First-principles data

HSE06 hybrid DFT predicts that Ta3Co4Ge4 (Immm) has an enthalpy of formation of -0.14 eV atom⁻¹.
r2SCAN meta-GGA predicts that a sheet of SnInBiTe₄ has an enthalpy of formation of -0.29 eV atom⁻¹.
DFT (PBEsol) predicts that HfPtIn (P-62m) has an enthalpy of formation of -0.78 eV atom⁻¹.
HSE06 hybrid DFT predicts that MgNiZn₁₀ (No. 44) (remark: doubtful: it includes the strain energy of another functional's geometry) has an enthalpy of formation of -0.06 eV atom⁻¹.